First-principles data

When the complex formed by nitrogen at an interstitial site and nitrogen at an interstitial site in monoclinic hafnia (P2₁/c) (charge +4, Ci symmetry, local vibrational mode: the 5th highest of 5, shared by the defect's N and N) is calculated with DFT (r2SCAN) (remark: its lab check passed, but had no case like this; may lie within the host's longitudinal optical band), the vibrational frequency in the harmonic approximation is 852 1/cm and the harmonic wavenumber ν̃ with both of the defect's nitrogen-14 atoms replaced by nitrogen-15 is 829 1/cm.

We ran LAK on r2SCAN geometries on an O atom (neighbours In at 2.15 Å (which has 4 O), In at 2.16 Å (6 O), Zn at 2.27 Å (5 O), In at 2.29 Å (5 O); 3.55 Å from the defect) at an O vacancy holding one H (charge 0; as H on metal; the missing O was bonded to 2 In and 1 Ga; nearest metals Ga at 1.7 Å, In at 2.6 Å, Ga at 2.9 Å, Zn at 3.2 Å and Ga at 3.5 Å) in amorphous InGaZnO4 of low density (5.53 g/cm³) (remark: a learned potential made the glass; it may ionize in a larger cell; this form is never the stable one in HSE06) and found that its atomic s spin population ρ_s in the PAW sphere is 0.009 electrons and its spin-up minus spin-down p occupancy of the atom's PAW sphere is 0.048 electrons.